First-principles data

RbTlO (R3m); hybrid DFT (HSE06); lowest optical phonon at the zone centre (negative if imaginary) 56.63 cm⁻¹
Ba2MgB2O6 (R-3m); DFT-LDA; calculated band gap 4.93 eV
Cd2Hg2ZnSe5 (R3m), +2.4% biaxial strain in the (10-10) plane; DFT (PBEsol) (remark: without LO-TO splitting); highest zone-center phonon 207 cm⁻¹
ScI3 (R-3), +3% biaxial strain in the (0001) plane, other dimensions held; rVV10; lowest optical phonon at the zone centre (negative if imaginary) 40.81 cm⁻¹